DFT results

## CH<sub>3</sub>OH adsorbed on (10-15)-oriented ruthenium after prior adsorption of 1.8 C₅H₅ groups per nm², in-plane cell area 1.69 nm²
rev-vdW-DF2 results
net charge of the adsorbed species by Bader analysis: -0.03 e
change in surface work function after adsorption: -0.12 eV
maximum harmonic vibrational wavenumber of the adsorbate: 3185 cm⁻¹

## CH<sub>2</sub>CH<sub>2</sub>CO(ads) on Ir(100)
rev-vdW-DF2 results
net charge of the adsorbed species by Bader analysis: -0.31 e
Δφ on adsorption at 1.19 nm² per adsorbate: -0.50 eV
maximum harmonic vibrational wavenumber of the adsorbate: 3020 cm⁻¹

## HNMe2 adsorbed on bare anatase TiO2(001), coverage 0.78 per nm², intact
r²SCAN+rVV10 results
remark: the real surface's reconstruction is left out; the surface is metastable, as it has a lower form; a bond of the surface opens
net charge of the adsorbed species by Bader partitioning: 0.14 e
adsorption-induced vacuum level shift: -0.22 eV

## B<sub>2</sub>H<sub>6</sub> adsorbed on aminated monoclinic HfO<sub>2</sub>(001), with 3.8 bridging NH<sub>2</sub> and 3.8 bridging OH per nm², 0.95 intact molecules per nm²
r²SCAN+rVV10 results
remark: the surface is metastable, as it has a lower form
net charge of the adsorbed species by Bader partitioning: -0.01 e
adsorption-induced vacuum level shift: -0.03 eV

## Rh(C2H4)2Cp adsorbed on Rh(211) precovered with 1.7 (Cp) per nm², in-plane cell area 1.78 nm²
rev-vdW-DF2 results
remark: the search may have missed a lower arrangement of the layer
net charge of the adsorbed species by Bader analysis: -0.38 e
change in surface work function after adsorption: -0.25 eV
maximum harmonic vibrational wavenumber of the adsorbate: 3095 cm⁻¹

## SiH<sub>3</sub> adsorbed on (110)-oriented molybdenum after prior adsorption of 2.3 C₅H₅ groups per nm², in-plane cell area 1.75 nm²
rev-vdW-DF2 results
net charge of the adsorbed species by Bader analysis: -0.62 e
change in surface work function after adsorption: 0.19 eV
maximum harmonic vibrational wavenumber of the adsorbate: 2050 cm⁻¹